Computed values

[DFT-HSE06] rutile titanium(IV) oxide, fluorine incorporated on the oxygen sublattice, charge 0, spin 1/2, about Cs symmetry, nucleus: Ti with 5 O at 1.98 to 2.04 Å and 1 F at 2.08 Å, with the most spin (remark: hardly checked against measurements for such a metal; much of the isotropic part may be the PAW potential's error; the orbital term is left out, and may be large): A_iso(⁴⁷Ti) = 34.7 MHz